First-principles data

When trigonal BiInMoO6 [No. 163] is calculated with r2SCAN, the Bi 6s orbital occupancy per atom is 1.8, the centre of gravity of the occupied Bi 6s states with respect to the top of the valence band is -8.66 eV, the Bi 6p orbital occupancy per atom is 1.1, the centre of gravity of the occupied Bi 6p states with respect to the top of the valence band is -4.43 eV, the In 5s orbital occupancy per atom is 0.5 and the centre of gravity of the occupied In 5s states with respect to the top of the valence band is -5.67 eV. We ran r²SCAN+rVV10 on triclinic C9H10ClCuNO3P [No. 2] and found that its C 2p orbital occupancy per atom is 2.7, its centre of gravity of the occupied C 2p states with respect to the top of the valence band is -5.70 eV, its P 3p orbital occupancy per atom is 3.1, its centre of gravity of the occupied P 3p states with respect to the top of the valence band is -3.42 eV, its O 2p orbital occupancy per atom is 4.4 and its centre of gravity of the occupied O 2p states with respect to the top of the valence band is -4.77 eV. We ran r2SCAN on rhombohedral Ca2Pd3Sn2 [No. 160] and found that its Pd 4d orbital occupancy per atom is 9.5, its palladium 4d band centre (filled states only, Fermi level at zero) is -3.05 eV, its Sn 5s orbital occupancy per atom is 1.6, its tin 5s band centre (filled states only, Fermi level at zero) is -7.41 eV, its Sn 5p orbital occupancy per atom is 3.2 and its tin 5p band centre (filled states only, Fermi level at zero) is -2.49 eV. We ran r²SCAN+U on trigonal K3NaPu2O9 [No. 164] and found that its K 3p orbital occupancy per atom is 6.0, its centre of gravity of the occupied K 3p states with respect to the top of the valence band is -11.58 eV, its Pu 6d orbital occupancy per atom is 1.7, its centre of gravity of the occupied Pu 6d states with respect to the top of the valence band is -3.21 eV, its Pu 5f orbital occupancy per atom is 4.7 and its centre of gravity of the occupied Pu 5f states with respect to the top of the valence band is -1.96 eV.